[DFT (r2SCAN)] lead in platinum at 500 K: E_seg at the most stable site = -1.03 eV, volume change per dissolved impurity atom = 6.91 Å3